First-principles data

| Formula | System | Functional | Remark | log10 of the uptake rate on TiN(100) over that on Si₃N₄ at 350 °C |
|---|---|---|---|---|
| bare TiN(100) versus amorphous Si3N4 with 4.3 NH2 and 4.3 NH per nm² | initial uptake of bis(ethylcyclopentadienyl)ruthenium after the inhibitor thiophene (100 Pa; a layer with a one-molecule gap in each cell wherever it stays), precursor at 10 Pa | transition-state theory on r2SCAN+rVV10 (no better than guessing on published processes) | this method missed its lab check on sticking probabilities; first steps on ideal surfaces, not a film's selectivity; one patch of a glass that a learned potential made; the slab has a lower form; this approach missed its lab check on selectivity | 12.5 |